Compound & Case & Functional & Remark & Result \\
\hline
α-Al$_{2}$O$_{3}$(0001) hydroxylated to 15.3 bridging OH/nm² & reaction O-H* + O-Zr(OH)3* → (O)2Zr(OH)2* + H2O (condensation; following O-H* + ZrCl4 → O-ZrCl3* + HCl and then O-ZrCl3* + H2O → O-ZrCl2(OH)* + HCl and then O-ZrCl2(OH)* + H2O → O-ZrCl(OH)2* + HCl and then O-ZrCl(OH)2* + H2O → O-Zr(OH)3* + HCl; the grafted Zr is bonded to one O and two OH of the surface), lateral cell size 1.37 nm² & HSE06-D3(BJ)//r2SCAN+rVV10 & - & calculated gap of the thin slab with its surface states (before the step) 5.78 eV; highest occupied level of the slab (before the step, relative to vacuum) -6.69 eV; lowest unoccupied level of the slab (before the step, relative to vacuum) -0.91 eV; calculated gap of the thin slab with its surface states (at the transition state) 5.85 eV; calculated gap of the thin slab with its surface states (after the step, with any gaseous product gone) 5.83 eV; highest occupied level of the slab (after the step, with any gaseous product gone, relative to vacuum) -6.82 eV \\
otherwise H-covered Si(001)-2×1, with its top layer of Ge & reaction Ga(C2H5)2* → GaH(C2H5)* + C2H4(g) (β-hydride elimination; the group's β H atom goes to the Ga atom that bore the alkyl) at the two atoms of one dimer (Ge-Ga(C2H5)2 and Ge-H), lateral cell size 2.36 nm² & HSE06-D3(BJ)//r2SCAN+rVV10 & its k-points omit Γ, so the gap may be too wide & calculated gap of the thin slab with its surface states (before the step) 2.45 eV; highest occupied level of the slab (before the step, relative to vacuum) -5.31 eV; lowest unoccupied level of the slab (before the step, relative to vacuum) -2.86 eV; calculated gap of the thin slab with its surface states (at the transition state) 2.45 eV; calculated gap of the thin slab with its surface states (after the step, with any gaseous product gone) 2.45 eV; highest occupied level of the slab (after the step, with any gaseous product gone, relative to vacuum) -5.40 eV \\
H-terminated Ge(111) (one H per surface Ge atom) & etch step (*Ge)3Ge• + BCl3(g) → (*Ge)3GeCl + BCl2(g) (the dangling bond taking Cl from BCl3), 1.25 nm² slab model & HSE06-D3(BJ)//r2SCAN+rVV10 & its k-points omit Γ, so the gap may be too wide & calculated gap of the thin slab with its surface states (before the step) 0.88 eV; highest occupied level of the slab (before the step, relative to vacuum) -4.88 eV; lowest unoccupied level of the slab (before the step, relative to vacuum) -4.00 eV; calculated gap of the thin slab with its surface states (after the step, with any gaseous product gone) 1.82 eV; highest occupied level of the slab (after the step, with any gaseous product gone, relative to vacuum) -5.18 eV; lowest unoccupied level of the slab (after the step, with any gaseous product gone, relative to vacuum) -3.36 eV \\
Cl/NH-terminated β-Si$_{3}$N$_{4}$(0001) (6.0 Cl/nm², 6.0 NH/nm²) & etch step (*N)SiCl3 + HCl(g) → *NH + SiCl4(g) (HCl breaking the last Si-N back bond; once the site has reacted with 2 HCl), 1.50 nm² slab model & HSE06-D3(BJ)//r2SCAN+rVV10 & includes the strain of a crowded layer; one edge is a state of the slab's back & calculated gap of the thin slab with its surface states (before the step) 5.02 eV; highest occupied level of the slab (before the step, relative to vacuum) -7.13 eV; lowest unoccupied level of the slab (before the step, relative to vacuum) -2.11 eV; calculated gap of the thin slab with its surface states (at the transition state) 5.03 eV; calculated gap of the thin slab with its surface states (after the step, with any gaseous product gone) 5.00 eV; highest occupied level of the slab (after the step, with any gaseous product gone, relative to vacuum) -6.90 eV \\
α-cristobalite SiO2(101) with 4.9 single silanols per nm² & etch step (*CH2)SiF3 + H2O(g) → *CH3 + SiF3(OH)(g) (H2O breaking the last Si-C back bond), 1.63 nm² cell & HSE06-D3(BJ)//r2SCAN+rVV10 & - & calculated gap of the thin slab with its surface states (before the step) 7.75 eV; highest occupied level of the slab (before the step, relative to vacuum) -9.19 eV; lowest unoccupied level of the slab (before the step, relative to vacuum) -1.44 eV; calculated gap of the thin slab with its surface states (at the transition state) 6.73 eV; calculated gap of the thin slab with its surface states (after the step, with any gaseous product gone) 7.42 eV; highest occupied level of the slab (after the step, with any gaseous product gone, relative to vacuum) -8.66 eV \\
hydrogen-passivated Si(100)-2×1 surface with one H bonded to each dimer Si atom & reaction Si-H* + Cu(hfac)(vtms) → Si-Cu(vtms)* + Hhfac (ligand exchange on a hydrogen-ended surface; vtms = vinyltrimethylsilane), lateral cell size 1.18 nm² & HSE06-D3(BJ)//r2SCAN+rVV10 & crowded by its periodic images; its k-points omit Γ, so the gap may be too wide & calculated gap of the thin slab with its surface states (at the transition state) 1.96 eV \\
bare In0.5Ga0.5As(110) & etch step HCl(g) → Cl (on 1 In) + H (on 1 As) (HCl splitting its H-Cl bond, starting over In and As), 1.46 nm² cell & HSE06-D3(BJ)//r2SCAN+rVV10 & its k-points omit Γ, so the gap may be too wide; the alloy is an ordered stand-in & calculated gap of the thin slab with its surface states (before the step) 1.97 eV; highest occupied level of the slab (before the step, relative to vacuum) -5.53 eV; lowest unoccupied level of the slab (before the step, relative to vacuum) -3.56 eV; calculated gap of the thin slab with its surface states (with the products adsorbed) 2.00 eV \\
hydroxylated monoclinic HfO2(-111), with 2.3 terminal OH, 2.3 bridging OH and 2.3 H2O per nm² & reaction O-H* + Hf(NEtMe)4 → O-Hf(NEtMe)3* + HNEtMe (first ligand exchange), 1.31 nm² cell & HSE06-D3(BJ)//r2SCAN+rVV10 & other bonds change too & calculated gap of the thin slab with its surface states (after the step, with any gaseous product gone) 4.67 eV; highest occupied level of the slab (after the step, with any gaseous product gone, relative to vacuum) -5.48 eV; lowest unoccupied level of the slab (after the step, with any gaseous product gone, relative to vacuum) -0.81 eV \\
amorphous Si2N2O with 1.7 NH2, 3.4 OH and 3.4 NH per nm² & etch step (*N)(*O)2Si(NH2) + HCl(g) → (*N)(*O)SiCl(NH2) + *OH (HCl breaking the Si-O back bond), at the Si that starts bonded to O at 1.63, O at 1.64, N at 1.71 and N at 1.72 Å, whose 1.63 Å bond breaks, 1.18 nm² cell & HSE06-D3(BJ)//r2SCAN+rVV10 & one patch of a glass that a learned potential made; one site of one small amorphous model; the saddle covers only a later part of the step; the surface is metastable, as it has a lower form & calculated gap of the thin slab with its surface states (at the transition state) 5.32 eV \\
SiC (4H polytype, (000-1) surface, each top C singly H-terminated) & etch step (*Si)3CH + CF3(g) → (*Si)3C• + CHF3(g) (CF3• taking H), 0.98 nm² slab model & HSE06-D3(BJ)//r2SCAN+rVV10 & on the hexagonally stacked one of this polytype's two terraces & calculated gap of the thin slab with its surface states (before the step) 3.52 eV; highest occupied level of the slab (before the step, relative to vacuum) -4.45 eV; lowest unoccupied level of the slab (before the step, relative to vacuum) -0.93 eV; calculated gap of the thin slab with its surface states (at the transition state) 1.67 eV; calculated gap of the thin slab with its surface states (after the step, with any gaseous product gone) 1.86 eV; highest occupied level of the slab (after the step, with any gaseous product gone, relative to vacuum) -4.57 eV \\